Calculated properties

amorphous Ga-Zn oxide (Ga:Zn = 2:1), Ga atom (bonded to 4 O; 3.14 Å from the defect) at an O vacancy (charge 0; the missing O was bonded to 3 Ga; nearest metals Ga at 1.5 Å, Ga at 1.9 Å, Ga at 2.2 Å, Ga at 3.1 Å and Zn at 3.4 Å)
functional: HSE06 on r2SCAN geometries
remark: such values missed their lab check; a learned potential made the glass; includes a lasting rearrangement of the glass
quadrupole coupling C_Q of ⁷¹Ga: -9.3 MHz

ZnTe in F-43m, Cd on Zn's site at the perfect screw dislocation, Burgers vector 1/2⟨110⟩, line along ⟨110⟩, lowest core structure found, one defect per 17.3 Å of line
functional: DFT-r2SCAN
distance from Cd to its nearest atom (in the bulk, charge 0): 2.79 Å
Löwdin charge of Cd (in the bulk, charge 0): 1.19 e
relaxation volume (in the bulk, charge 0): 12.2 Å³

otherwise Cl-passivated Ge(001)-2×1 surface, reaction CH3* + H* → CH4(g) (recombinative desorption) at the two atoms of one dimer (Ge-CH3 and Ge-H), 2.56 nm² cell
functional: HSE06-D3(BJ)//r2SCAN+rVV10 with a ωB97M-V cluster correction
remark: not checked against measurements
reaction energy (to the separated products): 1.23 eV
reaction energy (to the adsorbed products, before desorption): 0.91 eV
desorption energy of the gaseous product: 0.31 eV

N on O's site near the interface of amorphous HfO2 on amorphous InGaZn4O7, 1.7 Å into the amorphous HfO2 from interface 2, at a site bonded to 3 Hf
functional: DFT-HSE06
remark: one site in one model
net spin moment (charge state -1): 0.00 μB
length of the N atom's shortest bond, to Zn (charge state -1): 2.076 Å
intrinsic atomic orbital (IAO) charge of the N atom (charge state -1): -1.11 e

adsorbed SiIN(CH3)2 splitting into adsorbed N(CH3)2 and SiI on tetragonal MoSi2(110) with Mo/Si termination
functional: harmonic transition-state theory on RPBE//rev-vdW-DF2
remark: an adsorbate has partly split
log10 of the forward rate constant in s⁻¹ (200 °C): 4.0
log10 of the forward rate constant in s⁻¹ (300 °C): 5.7
log10 of the forward rate constant in s⁻¹ (400 °C): 6.9

monoclinic HfO2 in P21/c, Nb-Si pair (Nb_Hf–Si_Hf), charge -1, spin 1, about C1 symmetry, nucleus: O with 2 Hf at 2.01 to 2.07 Å and 1 Nb at 2.15 Å, 2.15 Å from the atom with the most spin
functional: DFT-HSE06
principal ¹⁷O hyperfine value (smallest in size): -1.49 MHz
principal ¹⁷O hyperfine value (middle in size): 2.84 MHz
principal ¹⁷O hyperfine value (largest in size): 5.54 MHz
core-polarization part of the isotropic ¹⁷O hyperfine coupling: 1.39 MHz

interstitial N at the coincidence interface of Al3Sc(111) with N-terminated wurtzite AlN(000-1), one solute atom per 1.16 nm², matched at 4:13 surface cells, rotated by 13.9°, AlN strained by 3.2% and 3.2%
functional: DFT-r2SCAN
remark: this method missed its lab check; an idealized interface, with no sites tried inside the AlN; the fracture surfaces are metastable; the conductor would break within itself first; includes a transfer of charge that parted faces wouldn't have
Rice-Wang change in the work of separation per solute atom (negative if embrittling) (solute on the AlN fracture surface): 1.90 eV
change in the work of separation per area (solute on the AlN fracture surface): 0.26 J/m²

hydroxylated bixbyite In2O3(111), with 3.4 bridging OH per nm², band of the symmetric Hf-Cl stretch of Cl bonded to Hf (mixed with the antisymmetric In-O stretch of OH bonded to three In; one mode per cell) at the reacting site after the step O-H* + HfCl4 → O-HfCl3* + HCl, 1.8 nm² cell
functional: rev-vdW-DF2
remark: not checked against measurements; noisy force constants; the product may have lower forms; less sure, as it couples to atoms that were held
infrared intensity (per cell, field normal to the surface): 11 km/mol